Calculated properties

clean TiN(100) surface, reaction Mo(CO)6 → Mo(CO)5* + CO* at a full inhibitor layer of iodoethane (bound by EtI → C2H5* + I*; 1.7 per nm²), less one molecule per cell,, 1.78 nm² cell, gas at 10 Pa by transition-state theory on optB88-vdW//r²SCAN+rVV10 (remark: not checked against measurements; from a constrained structure, not a true saddle; its electronic state is in doubt; with estimated vibrations) → Arrhenius activation energy of the reaction from the adsorbed state at 250 °C 0.55 eV, log10(k/s⁻¹) from the adsorbed state at 250 °C 7.7, log10 of the backward rate constant (s⁻¹) at 250 °C 10.4, log10 of the forward turnover frequency in s⁻¹ at 250 °C, neglecting the reverse reaction 4.1
a-HfO₂ (6.7 OH/nm²), reaction O-[C2H6ClSi]* + Hf(NMe2)4 → O-Hf(NMe2)3* + [C2H6ClSi]NMe2 (Hf(NMe2)4 = tetrakis(dimethylamido)hafnium) at a full inhibitor layer of dichlorodimethylsilane (bound by SiMe2Cl2 + H* → SiC2H6Cl* + HCl; 3.3 per nm²), less one molecule per cell,, 1.19 nm² cell by r²SCAN+rVV10 (remark: not checked against measurements; an unconfirmed saddle; one patch of a glass that a learned potential made) → saddle-point energy relative to the isolated reactants 0.96 eV, activation energy Ea referenced to the adsorbed state 1.72 eV
amorphous SiO2 with 4.1 OH per nm², reaction O-H* + TiBr4 → O-TiBr3* + HBr at a full inhibitor layer of (dimethylamino)trimethylsilane (bound by SiMe3(NMe2) + H* → SiC3H9* + C2H7N; 2.8 per nm²), 1.45 nm² cell, gas at 10 Pa by transition-state theory on r²SCAN+rVV10 (remark: not checked against measurements; one patch of a glass that a learned potential made; the slab has a lower form; with estimated vibrations) → log10 of net reaction events per site per second at 250 °C, disregarding competing reactions -16.7, log10 of net reaction events per site per second at 400 °C, disregarding competing reactions -13.2, log10 of net reaction events per site per second at 550 °C, disregarding competing reactions -10.9
wurtzite CoO(0001) with 5.7 bridging OH per nm² (a model of native cobalt oxide), MoO2Cl2 adsorbed on a full inhibitor layer of aniline (bound by aniline + OH* → C6H6N* + H2O; 3.6 per nm²), 1.40 nm² cell by transition-state theory on optB88-vdW//r²SCAN+rVV10 (remark: not checked against measurements; this method nearly closes the oxide's gap; with estimated vibrations) → activation energy of non-dissociative desorption at 400 °C (Arrhenius) 2.06 eV, log10 of the molecular desorption rate constant in s⁻¹ at 250 °C -2.0, log10 of the molecular desorption rate constant in s⁻¹ at 400 °C 2.5, log10 of the molecular desorption rate constant in s⁻¹ at 550 °C 5.3
clean Ru(0001), reaction NiCp2 → Ni(C5H5)* + C5H5* (NiCp2 = bis(cyclopentadienyl)nickel) at a full inhibitor layer of (dimethylamino)trimethylsilane (bound by SiMe3(NMe2) → SiC5H14N* + ½ H2; 1.9 per nm²), 1.57 nm² cell by optB88-vdW//r²SCAN+rVV10 (remark: not checked against measurements; from a constrained structure, not a true saddle; the inhibitors move aside, over an unknown barrier; the top may be a constrained point on the way into the layer) → saddle-point energy relative to the isolated reactants 0.11 eV, ΔETS, inhibited minus uninhibited surface, each at its best site 3.41 eV
clean Cu(111), reaction Ru(chd)(CO)3 → Ru(chd)(CO)2* + CO* (Ru(chd)(CO)3 = tricarbonyl(1,3-cyclohexadiene)ruthenium) at a full inhibitor layer of aniline (bound by aniline → C6H6N* + ½ H2; 5.4 per nm²), less one molecule per cell,, 1.48 nm² cell, gas at 10 Pa by transition-state theory on r²SCAN+rVV10 (remark: not checked against measurements; from a constrained structure, not a true saddle; with estimated vibrations) → Arrhenius activation energy of the reaction from the adsorbed state at 250 °C 3.08 eV, base-10 logarithm of the Arrhenius A factor for reaction from the adsorbed precursor state in s⁻¹ at 250 °C 12.5, log10(k/s⁻¹) from the adsorbed state at 250 °C -17.2, base-10 logarithm of the reactive sticking coefficient, 250 °C -31.4
clean W(110), tetrakis(dimethylamido)hafnium adsorbed on a full inhibitor layer of phenol (bound by phenol → C6H5O* + ½ H2; 2.7 per nm²), less one molecule per cell,, 1.48 nm² cell by optB88-vdW//r²SCAN+rVV10 (remark: not checked against measurements; its electronic state is in doubt) → ΔE_ads for the molecularly adsorbed state (negative = stable) -1.15 eV